Computed values

amorphous InGaZnO4 (cooled at 270 K/ps), H atom (neighbours Zn at 1.83 Å (which has 5 O), Ga at 2.04 Å (4 O); nearest O at 2.30 and 2.33 Å) with the most spin in its sphere at interstitial H (charge 0; as H on metal; nearest metals Zn at 1.8 Å, Ga at 2.0 Å, Zn at 2.7 Å, In at 3.1 Å and Ga at 3.1 Å) by LAK on r2SCAN geometries (remark: a learned potential made the glass; the structure isn't a minimum in HSE06; this form is never the stable one in HSE06) => s-channel spin population in the atom's projector augmented-wave sphere 0.257 electrons
reaction ZrCl2(OH)(g) + e⁻ → ZrCl(OH)⁺(g) + Cl(g) + 2e⁻ by B2GP-PLYP-D3(BJ)//ωB97X-D3(BJ) (remark: not checked against measurements) => 0 K thermochemical limit for the reaction 12.08 eV
gaseous GeOF2, name: difluorooxogermanium by ωB97M-V without VV10//ωB97X-D3(BJ) => dipole moment μ 1.55 D
hydroxylated monoclinic ZrO2(-111), with 4.5 bridging OH per nm², reaction C4H12NSi* + H2O → C4H13NOSi + H* at a full inhibitor layer of bis(dimethylamino)dimethylsilane (bound by SiMe2(NMe2)2 + H* → SiC4H12N* + C2H7N; 2.3 per nm²), 1.33 nm² cell by rev-vdW-DF2//r2SCAN+rVV10 (remark: r2SCAN+rVV10 missed its lab check on layers' densities and losses; a higher saddle may lie on the way) => activation barrier from the adsorbed state 1.36 eV, ETS − E(separated reactants) 0.47 eV
reaction Ru(Me-amd)(CO)* → Ru(Me-amd)* + CO* on Ru(10-11), Me-amd: N,N'-dimethylacetamidinate by harmonic transition-state theory on rev-vdW-DF2 (remark: this method missed its lab check on barriers) => base-10 logarithm of the per-site reverse rate constant in s⁻¹ at 300 °C and unit coverages 8.1
trigonal Te (P3121), interstitial Al, with the pure elements as reservoirs by r2SCAN+rVV10 with HSE06 band edges (remark: an unsure finite-size correction; a lower state may be missing; not checked against measurements) => formation energy ΔEf with the Fermi level at the center of the bandgap 0.70 eV, preferred defect charge q with the electron chemical potential at mid-gap 1 e
amorphous Al2O3 surface with an OH density of 7.2 nm⁻², reaction O-H* + acetone → O-(acetone·H)*, 1.11 nm² cell by optB88-vdW//r2SCAN+rVV10 (remark: r2SCAN+rVV10 missed its lab check on barriers; one patch of a glass that a learned potential made; the slab has a lower form) => ETS − E(separated reactants) 0.05 eV
*Al(CH3)Cl → *Al(CH3) + *Cl on Al3Ti(110) (Al-terminated) by RPBE//rev-vdW-DF2 => reaction barrier measured from the adsorbed reactant 0.21 eV